Computed values

Calculations on Ir2AuZn3 intermetallic (Cmmm, #65) with LDA yield an E_form of -0.3 eV atom⁻¹.
Calculations on Pt3IrSi2 (Cm) with HSE (remark: doubtful: it includes the strain energy of another functional's geometry) yield an E_form of -0.9 eV atom⁻¹.
With HSE, we obtain for KNaYScTe4 (P2/m, #10) an E_form of -1.5 eV atom⁻¹.
Calculations on magnesium zinc telluride (MgZn6Te7) (R3m, #160) with r²SCAN yield an E_form of -0.6 eV atom⁻¹.
Calculations on SnGeSe4 (Cmmm) with r²SCAN yield an E_form of -0.1 eV atom⁻¹.
With r2SCAN+D3(BJ), we obtain for zirconium titanium tin sulfide (ZrTiSnS6) (Cm, #8) an E_form of -1.3 eV atom⁻¹.
Calculations on Zr4In2BC (P-3m1, #164) with GGA-PBEsol yield an E_form of -0.6 eV atom⁻¹.
Calculations on ZrTiCo2Cu2In2 (P-4m2, #115) with GGA-PBEsol yield an E_form of -0.2 eV atom⁻¹.